DFT results

hydrogen-occupied oxygen vacancy (one H) in a-In-Ga-Zn-O, metal atomic ratio In:Ga:Zn = 4:2:3, averaged across sites / DD-PBE0 (remark: a learned potential made the glass; not checked against measurements; in r2SCAN it would probably ionise first at some sites) / minimum barrier for a single hop converting M–H to hydroxyl, q = +1: 1.24 eV / Ea,min of a single metal-to-metal H hop, q = +1: 1.78 eV
(H2)_i in a-GaZnO (Ga:Zn = 2:1), averaged over sites bordering voids / HSE06 (remark: a learned potential made the glass; not checked against measurements) / lowest single-jump migration energy Em of H2 (charge 0): 0.80 eV / lowest activation energy Ea for single-step conversion of H2 to an M–H/OH pair at net charge 0: 0.79 eV
an O vacancy in amorphous In-Ga-Zn oxide (In:Ga:Zn = 2:1:1), mean over 6 sites with 3 In + 1 Zn around the O site / HSE06 (remark: a learned potential made the glass; not checked against measurements) / minimum one-hop energy barrier for vacancy migration, charge +2: 0.58 eV
H_i in a-In-Ga-Zn-O (In:Ga:Zn = 3:2:1), averaged across sites / DD-PBE0 (remark: a learned potential made the glass; not checked against measurements; in r2SCAN it would probably ionise first at some sites) / Ea,min of a single metal-to-metal H hop, q = -1: 0.79 eV
O vacancy holding two H in amorphous In-Ga oxide (In:Ga = 2:1), averaged across sites / HISS (remark: a learned potential made the glass; not checked against measurements; in r2SCAN it would probably ionise first at most sites) / Ea,min of a single metal-to-metal H hop, q = 0: 0.98 eV
H_i in a-In-Ga-Zn-O (In:Ga:Zn = 5:1:6), 11-site mean, nearest metal neighbours of the hydroxyl O: 2 In, 1 Zn / HSE06 (remark: a learned potential made the glass; not checked against measurements) / minimum activation energy for a single proton jump to another O, charge state +1: 0.63 eV
single hydrogen atom at an oxygen vacancy site in a-In2O3, averaged over 7 sites surrounded by 4 In / HSE06 (remark: a learned potential made the glass; not checked against measurements; in r2SCAN it would probably ionise first at most sites) / Ea,min of a single metal-to-metal H hop, q = +1: 1.98 eV
interstitial hydrogen in amorphous indium gallium oxide (In:Ga = 1:1), mean over 5 sites with 3 In around the hydroxyl's O / HSE06 (remark: a learned potential made the glass; not checked against measurements) / minimum activation energy for a single proton jump to another O, charge state +1: 0.77 eV